Calculated properties

WMo2CrC4 (space group Cm) by SCAN (remark: doubtful: it includes the strain energy of another functional's geometry) -> ΔEf -0.06 eV/atom